Mg3Y3CuSi2 (P-62m)
functional: r2SCAN-L
density of states within about 0.2 eV of the Fermi energy: 0.282 states/eV per atom